We ran r2SCAN+rVV10 shifted to the HSE06 gap on orthorhombic Cs2AgI5 (space group Fmmm) and found that its index of refraction at 589 nm is 2.36.
When monoclinic IrNb3S8 (space group C2/c) is calculated with r2SCAN+rVV10, the Vzz at the Ir nucleus is -4.97 ×10²¹ V/m², the EFG asymmetry parameter η at the Ir site is 0.20, the magnitude of the Ir quadrupole coupling constant is 98.2 MHz and the highest zero-field quadrupole resonance frequency of the Ir nuclei is 49.4 MHz.
When K3AuPb4 (space group Pmmn) is calculated with DFT-r2SCAN, the Vzz at the Au nucleus is -38.2 ×10²¹ V/m², the EFG asymmetry parameter η at the Au site is 0.16, the magnitude of the Au quadrupole coupling constant is 506 MHz and the highest zero-field quadrupole resonance frequency of the Au nuclei is 254 MHz.
When tetragonal Sr2Au4Zn2Ga (space group I4/mmm) is calculated with DFT-r2SCAN, the Vzz at the Au nucleus is -27.1 ×10²¹ V/m² and the EFG asymmetry parameter η at the Au site is 0.12.
When Ir-193 Mossbauer data on rhombohedral Ce2Ir3Be (space group R-3m) is calculated with DFT-r2SCAN, the quadrupole splitting ΔEQ of Ir is 6.65 mm/s, the Vzz at the Ir nucleus is 41.9 ×10²¹ V/m² and the EFG asymmetry parameter η at the Ir site is 0.43.
We ran DFT-r2SCAN on tetragonal MgPtGa5 (space group P4/mmm) and found that its Vzz at the Pt nucleus is 5.70 ×10²¹ V/m² and its EFG asymmetry parameter η at the Pt site is 0.00.
We ran DFT-r2SCAN on Pd4PtBi2 (space group C2/m) and found that its Vzz at the Pt nucleus is 6.47 ×10²¹ V/m² and its EFG asymmetry parameter η at the Pt site is 0.92.
We ran r2SCAN+rVV10 with HSE06 band edges on a bismuth tellurobromide/tungsten sulfoselenide van der Waals heterostructure (remark: this method failed a lab check: barrier for holes) and found that its valence band lineup (WSeS measured from BiTeBr) is 0.975 eV.